First-principles data

| crystal | symmetry | case | theory | result |
|---|---|---|---|---|
| Ba$_3$GaO | Pm-3m | on the lattice of Ca3GaO | DFT-HSE06 | N(E) within ~0.2 eV of E$_F$ 0.661 states/eV per atom |
| Mg$_4$ZnS$_4$Te | I-4 | - | MACE-MPA-0 (machine-learned potential) | ΔH$_f$ -1.16 eV per atom |